Calculated properties

crystal; system; method; remark; result
bare ruthenium(0001); "reaction [C5H9O2]* + HfCp(NMe2)3 → NMe2* + [C5H9O2]Hf(C5H5)(NMe2)2* (HfCp(NMe2)3 = (cyclopentadienyl)tris(dimethylamido)hafnium) at a full inhibitor layer of pivalic acid (bound by tBuCOOH → C5H9O2* + ½ H2; 3.8 per nm²), 1.57 nm² cell, gas at 10 Pa"; transition-state theory on r2SCAN+rVV10; "not checked against measurements; from a constrained structure, not a true saddle; the final products' energy is unknown; with estimated vibrations"; "log10 of the net rate per site in s⁻¹ at 150 °C, ignoring competing reactions -47.2; log10 of the net rate per site in s⁻¹ at 250 °C, ignoring competing reactions -39.5; log10 of the net rate per site in s⁻¹ at 350 °C, ignoring competing reactions -34.3"
amorphous Al2O3 with 7.2×10¹⁴ OH/cm²; "reaction WF6 → WF5* + F* at a full inhibitor layer of acetic acid (bound by AcOH + OH* → C2H3O2* + H2O; 5.4 per nm²), 1.11 nm² cell, gas at 10 Pa"; transition-state theory on r2SCAN+rVV10; "not checked against measurements; from a constrained structure, not a true saddle; one patch of a glass that a learned potential made; other bonds change too; the product can fall back, so it assumes a further step that takes 1 s; the reference layer relaxed to a lower form; the slab has a lower form; with estimated vibrations"; "log10 of the net rate per site in s⁻¹ at 250 °C, ignoring competing reactions -15.6; log10 of the net rate per site in s⁻¹ at 400 °C, ignoring competing reactions -15.0; log10 of the net rate per site in s⁻¹ at 550 °C, ignoring competing reactions -14.7"
H-passivated Si(100)-2×1 with each dimer atom bonded to one H; "reaction RuCpEt(CO)2 → Ru(C5H5)(CO)2* + Et* (opening one of the surface's Si-Si bonds; RuCpEt(CO)2 = dicarbonyl(cyclopentadienyl)(ethyl)ruthenium), 1.18 nm² cell, gas at 10 Pa"; transition-state theory on r2SCAN+rVV10; "this method missed its lab check on sticking probabilities; with estimated vibrations"; "log10 of the net rate per site in s⁻¹ at 150 °C, ignoring competing reactions -20.8; log10 of the net rate per site in s⁻¹ at 250 °C, ignoring competing reactions -16.9; log10 of the net rate per site in s⁻¹ at 350 °C, ignoring competing reactions -14.2; log10 of the net rate per site in s⁻¹ at 450 °C, ignoring competing reactions -12.2"
amorphous SiO2 with 4.1 OH per nm²; reaction O-H* + SiH2(NEt2)2 → O-SiH(NEt2)2* + H2 (SiH2(NEt2)2 = bis(diethylamino)silane), 1.45 nm² cell, gas at 10 Pa; transition-state theory on HSE06-D3(BJ)//r2SCAN+rVV10; "r2SCAN+rVV10 missed its lab check on sticking probabilities; one patch of a glass that a learned potential made; the adsorbed and transition states count from slightly different forms of the surface; the slab has a lower form; with estimated vibrations"; "log10 of the net rate per site in s⁻¹ at 150 °C, ignoring competing reactions -6.9; log10 of the net rate per site in s⁻¹ at 250 °C, ignoring competing reactions -6.4; log10 of the net rate per site in s⁻¹ at 350 °C, ignoring competing reactions -6.0; log10 of the net rate per site in s⁻¹ at 450 °C, ignoring competing reactions -5.7"
amorphous Si3N4 with 4.3×10¹⁴ cm⁻² NH2 and 4.3×10¹⁴ cm⁻² NH; "reaction Ru(tmm)(CO)3 → Ru(tmm)(CO)2* + CO (Ru(tmm)(CO)3 = tricarbonyl(trimethylenemethane)ruthenium) at a full inhibitor layer of 2,2,6,6-tetramethyl-3,5-heptanedione (enol) (bound by Hthd + NH2* → C11H19O2* + NH3; 1.7 per nm²), less one molecule per cell,, 1.16 nm² cell, gas at 10 Pa"; transition-state theory on r2SCAN+rVV10; "not checked against measurements; its edge-sharing tetrahedra may be unusually reactive; one patch of a glass that a learned potential made; the reference layer relaxed to a lower form; the slab has a lower form; with estimated vibrations"; "log10 of the net rate per site in s⁻¹ at 150 °C, ignoring competing reactions -14.5; log10 of the net rate per site in s⁻¹ at 250 °C, ignoring competing reactions -11.8; log10 of the net rate per site in s⁻¹ at 350 °C, ignoring competing reactions -9.9"
bare copper(111); "reaction [C2H3O2]* + HfCp(NMe2)3 → NMe2* + [C2H3O2]Hf(C5H5)(NMe2)2* (HfCp(NMe2)3 = (cyclopentadienyl)tris(dimethylamido)hafnium) at a full inhibitor layer of acetic acid (bound by AcOH → C2H3O2* + ½ H2; 6.7 per nm²), less one molecule per cell,, 1.48 nm² cell, gas at 10 Pa"; transition-state theory on optB88-vdW//r2SCAN+rVV10; "not checked against measurements; an unconfirmed saddle; other bonds change too; the product can fall back, so it assumes a further step that takes 1 s; with estimated vibrations"; "log10 of the net rate per site in s⁻¹ at 150 °C, ignoring competing reactions -11.6; log10 of the net rate per site in s⁻¹ at 250 °C, ignoring competing reactions -10.6; log10 of the net rate per site in s⁻¹ at 350 °C, ignoring competing reactions -11.2"
pristine TiN(100); "reaction Ru(EtCp)(dmpd) → Ru(dmpd)* + EtCp* (Ru(EtCp)(dmpd) = (2,4-dimethylpentadienyl)(ethylcyclopentadienyl)ruthenium) at a full inhibitor layer of butanal (bound by butanal → C4H7O* + ½ H2; 5.6 per nm²), less one molecule per cell,, 1.78 nm² cell, gas at 10 Pa"; transition-state theory on r2SCAN+rVV10; "not checked against measurements; a structure isn't fully relaxed; a surface atom is drawn up, over an unknown barrier; from a constrained structure, not a true saddle; its electronic state is in doubt; the final products' energy is unknown; with estimated vibrations"; "log10 of the net rate per site in s⁻¹ at 150 °C, ignoring competing reactions -73.2; log10 of the net rate per site in s⁻¹ at 250 °C, ignoring competing reactions -59.5; log10 of the net rate per site in s⁻¹ at 350 °C, ignoring competing reactions -50.1"
amorphous HfO2 with 6.7×10¹⁴ OH/cm²; "reaction [C4H4N]* + HfCl4 → Cl* + [C4H4N]HfCl3 at a full inhibitor layer of pyrrole (bound by pyrrole + OH* → C4H4N* + H2O; 3.3 per nm²), less one molecule per cell,, 1.19 nm² cell, gas at 10 Pa"; transition-state theory on r2SCAN+rVV10; "not checked against measurements; from a constrained structure, not a true saddle; in the adsorbed product the ligand only bridges to the surface; one patch of a glass that a learned potential made; the products lie above the transition state; the separated products may be too high; with estimated vibrations"; "log10 of the net rate per site in s⁻¹ at 150 °C, ignoring competing reactions -6.2; log10 of the net rate per site in s⁻¹ at 250 °C, ignoring competing reactions -1.4; log10 of the net rate per site in s⁻¹ at 350 °C, ignoring competing reactions 1.6"
bare tungsten(110); "reaction [C6H17NSi2]H* + Hf(NMe2)4 → [C6H17NSi2]Hf(NMe2)3* + HNMe2 (Hf(NMe2)4 = tetrakis(dimethylamido)hafnium) at a full inhibitor layer of hexamethyldisilazane (bound by SiMe3(NHSiMe3) → Si2C6H18N* + ½ H2; 2.0 per nm²), 1.48 nm² cell, gas at 10 Pa"; transition-state theory on rev-vdW-DF2//r2SCAN+rVV10; "not checked against measurements; with estimated vibrations"; "log10 of the net rate per site in s⁻¹ at 150 °C, ignoring competing reactions -9.1; log10 of the net rate per site in s⁻¹ at 250 °C, ignoring competing reactions -8.7; log10 of the net rate per site in s⁻¹ at 350 °C, ignoring competing reactions -8.3"
amorphous MoO3, OH coverage 4.1 nm⁻² (native MoOx model); reaction Mo(cht)(CO)3 → Mo(cht)(CO)2* + CO (Mo(cht)(CO)3 = tricarbonyl(cycloheptatriene)molybdenum), 1.46 nm² cell, gas at 10 Pa; transition-state theory on HSE06-D3(BJ)//r2SCAN+rVV10; "r2SCAN+rVV10 missed its lab check on sticking probabilities; an electron probably moves on adsorption; an upper limit; from a constrained structure, not a true saddle; one patch of a glass that a learned potential made; with estimated vibrations"; "log10 of the net rate per site in s⁻¹ at 150 °C, ignoring competing reactions 1.8; log10 of the net rate per site in s⁻¹ at 250 °C, ignoring competing reactions 1.0; log10 of the net rate per site in s⁻¹ at 350 °C, ignoring competing reactions 0.5; log10 of the net rate per site in s⁻¹ at 450 °C, ignoring competing reactions 0.1"
Cu2O(100) with bridging OH at an areal density of 5.6/nm², standing in for copper's native oxide; "reaction O-H* + HfCl4 → O-HfCl3* + HCl at a full inhibitor layer of butylphosphonic acid (bound by BuPO3H2 + OH* → PC4H10O3* + H2O; 5.6 per nm²), less one molecule per cell,, 1.43 nm² cell, gas at 10 Pa"; transition-state theory on HSE06-D3(BJ)//r2SCAN+rVV10; "not checked against measurements; from a constrained structure, not a true saddle; the reference layer relaxed to a lower form; the true top may be higher; with estimated vibrations"; "log10 of the net rate per site in s⁻¹ at 150 °C, ignoring competing reactions -8.4; log10 of the net rate per site in s⁻¹ at 250 °C, ignoring competing reactions -6.8; log10 of the net rate per site in s⁻¹ at 350 °C, ignoring competing reactions -5.7"
amorphous Ta2O5 with 4.7×10¹⁴ OH/cm²; "reaction MoCl5 → MoCl4* + Cl* at a full inhibitor layer of acetic acid (bound by AcOH + OH* → C2H3O2* + H2O; 3.9 per nm²), 1.27 nm² cell, gas at 10 Pa"; transition-state theory on rev-vdW-DF2//r2SCAN+rVV10; "not checked against measurements; a lower path may exist; from a constrained structure, not a true saddle; one patch of a glass that a learned potential made; the product can fall back, so it assumes a further step that takes 1 s; the reference layer relaxed to a lower form; the slab has a lower form; the top may be a constrained point on the way into the layer; with estimated vibrations"; "log10 of the net rate per site in s⁻¹ at 250 °C, ignoring competing reactions -8.9; log10 of the net rate per site in s⁻¹ at 400 °C, ignoring competing reactions -9.8; log10 of the net rate per site in s⁻¹ at 550 °C, ignoring competing reactions -10.4"
amorphous InGaZnO4 with 6.9×10¹⁴ OH/cm²; "reaction O-H* + Ru(EtCp)2 → O-Ru(EtCp)* + EtCpH (Ru(EtCp)2 = bis(ethylcyclopentadienyl)ruthenium) at a full inhibitor layer of (dimethylamino)trimethylsilane (bound by SiMe3(NMe2) + H* → SiC3H9* + C2H7N; 3.4 per nm²), 1.16 nm² cell, gas at 10 Pa"; transition-state theory on rev-vdW-DF2//r2SCAN+rVV10; "not checked against measurements; crowded by its periodic images; from a constrained structure, not a true saddle; one patch of a glass that a learned potential made; the final products' energy is unknown; the slab has a lower form; with estimated vibrations"; "log10 of the net rate per site in s⁻¹ at 150 °C, ignoring competing reactions -56.1; log10 of the net rate per site in s⁻¹ at 250 °C, ignoring competing reactions -45.7; log10 of the net rate per site in s⁻¹ at 350 °C, ignoring competing reactions -38.6"
hydroxylated m-ZrO2(-111) with 4.5 bridging OH/nm²; "reaction MoCl5 → MoCl4* + Cl* at a full inhibitor layer of butanethiol (bound by BuSH + OH* → C4H9S* + H2O; 3.0 per nm²), less one molecule per cell,, 1.33 nm² cell, gas at 10 Pa"; transition-state theory on HSE06-D3(BJ)//r2SCAN+rVV10; "not checked against measurements; from a constrained structure, not a true saddle; the product can fall back, so it assumes a further step that takes 1 s; the true top may be higher; with estimated vibrations"; "log10 of the net rate per site in s⁻¹ at 250 °C, ignoring competing reactions -0.2; log10 of the net rate per site in s⁻¹ at 400 °C, ignoring competing reactions -0.2; log10 of the net rate per site in s⁻¹ at 550 °C, ignoring competing reactions -0.2"
bare molybdenum(110); "reaction MoCl5 → MoCl4* + Cl* at a full inhibitor layer of butanethiol (bound by BuSH → C4H9S* + ½ H2; 5.9 per nm²), 1.54 nm² cell, gas at 10 Pa"; transition-state theory on optB88-vdW//r2SCAN+rVV10; "not checked against measurements; each molecule is taken to wait as the bound ion; from a constrained structure, not a true saddle; its electronic state is in doubt; the adsorbed precursor is ionized, so this holds only at about one per cell; the inhibitors move aside, over an unknown barrier; the product can fall back, so it assumes a further step that takes 1 s; the top may be a constrained point on the way into the layer; with estimated vibrations"; "log10 of the net rate per site in s⁻¹ at 250 °C, ignoring competing reactions -7.6; log10 of the net rate per site in s⁻¹ at 400 °C, ignoring competing reactions -7.7; log10 of the net rate per site in s⁻¹ at 550 °C, ignoring competing reactions -8.9"
native cobalt oxide, modelled as wurtzite CoO(0001) with 5.7 bridging OH/nm²; "reaction Ru(tmm)(CO)3 → C7H5O3Ru* + H* (by C-H scission; Ru(tmm)(CO)3 = tricarbonyl(trimethylenemethane)ruthenium) at a full inhibitor layer of acetic acid (bound by AcOH + OH* → C2H3O2* + H2O; 5.7 per nm²), 1.40 nm² cell, gas at 10 Pa"; transition-state theory on HSE06-D3(BJ)//r2SCAN+rVV10; "not checked against measurements; from a constrained structure, not a true saddle; the final products' energy is unknown; with estimated vibrations"; "log10 of the net rate per site in s⁻¹ at 150 °C, ignoring competing reactions -38.3; log10 of the net rate per site in s⁻¹ at 250 °C, ignoring competing reactions -31.1; log10 of the net rate per site in s⁻¹ at 350 °C, ignoring competing reactions -26.2"